First-principles data

MACE-MPA-0 (machine-learned potential) gives GaCuSO (R3m) (remark: without LO-TO splitting) a maximum zone-center phonon frequency (no LO-TO splitting) of 575 cm^-1.

r2SCAN+D3(BJ) predicts that C6HBr2N3O6 (C2) (remark: without LO-TO splitting) has a maximum zone-center phonon frequency (no LO-TO splitting) of 3213 cm^-1.

MACE-MPA-0 (machine-learned potential) predicts that MnPd4Sc3 (P4/mmm) (remark: without LO-TO splitting) has a maximum zone-center phonon frequency (no LO-TO splitting) of 195 cm^-1.

r2SCAN+D3(BJ) gives C13H10N4S5 (C2) (remark: without LO-TO splitting) a maximum zone-center phonon frequency (no LO-TO splitting) of 3424 cm^-1.

rVV10 gives C22H12O4 (P-1) (remark: doubtful: the cell isn't fully relaxed; without LO-TO splitting) a maximum zone-center phonon frequency (no LO-TO splitting) of 3134 cm^-1.

PET-OMat-S (machine-learned potential) gives AlNaSTe (I212121) (remark: without LO-TO splitting) a maximum zone-center phonon frequency (no LO-TO splitting) of 416 cm^-1.

MACE-MPA-0 (machine-learned potential) gives Ag5Au3 (P2/m) (remark: without LO-TO splitting) a maximum zone-center phonon frequency (no LO-TO splitting) of 141 cm^-1.

PET-OMat-S (machine-learned potential) predicts that Ga6MgSc (P4/mmm) (remark: without LO-TO splitting) has a maximum zone-center phonon frequency (no LO-TO splitting) of 214 cm^-1.

r2SCAN+D3(BJ) gives CS14 (R-3m) (at a pressure of 3 GPa) (remark: without LO-TO splitting) a maximum zone-center phonon frequency (no LO-TO splitting) of 1552 cm^-1.

DFT (PBEsol) gives LaY4 (R-3m) (remark: without LO-TO splitting) a maximum zone-center phonon frequency (no LO-TO splitting) of 134 cm^-1.

PET-MAD-S 1.6 (machine-learned potential) predicts that AlNaSe2 (I-42d) (remark: without LO-TO splitting) has a maximum zone-center phonon frequency (no LO-TO splitting) of 382 cm^-1.

PET-OMat-S (machine-learned potential) gives In7P6Sb (R3m) (remark: without LO-TO splitting) a maximum zone-center phonon frequency (no LO-TO splitting) of 314 cm^-1.